| Compound | System | Theory | Result |
|---|---|---|---|
| the first transition state in the aqueous cleavage of the Si-O bond of SiH2(OSiH3)-OSiH3 (a cluster model of hydrogen silsesquioxane) by HF2⁻ | 3 further explicit waters, etchant at 1 mol/L, associative path; at this point: Si-F forms | B3LYP-D4/C-PCM | Si-O bond distance (bond to the leaving group) 1.647 angstrom; imaginary-mode frequency νi (magnitude) 72 cm^-1; incipient Si–F bond length 2.221 angstrom; bond angle between the attacking and departing groups 83 degrees |
| third transition state for Si–O bond cleavage in Si(OSiH3)F2-OSiH3 (SiO2 cluster model) by HF in water | 6 further explicit waters, etchant at 1 mol/L, associative path; at this point: H transfer | B3LYP-D4/C-PCM | Si-O bond distance (bond to the leaving group) 1.810 angstrom; imaginary-mode frequency νi (magnitude) 309 cm^-1 |